Calculated properties

CCSD(T)//ωB97X-D3(BJ) run on the gas-phase dissociative electron attachment e⁻ + TeH(NEt2) → TeH⁻ + NEt2 (remark: not checked against measurements) finished: thermochemical onset at 0 K = -0.33 eV
B2GP-PLYP-D3(BJ)//ωB97X-D3(BJ) run on gas-phase ion-pair formation e⁻ + ScEt2(NH2) → ScEt(NH2)⁺ (rearranged) + C2H5⁻ + e⁻ (remark: not checked against measurements) finished: thermochemical onset at 0 K = 8.70 eV